Computed values

Cu5Ag in #123, at 20 GPa
functional: PET-MAD-S 1.6 (machine-learned potential)
volume: 11.1 A^3/atom

Ga4PAsSb2 in R3m, at 3 GPa
functional: HSE06
volume: 24.2 A^3/atom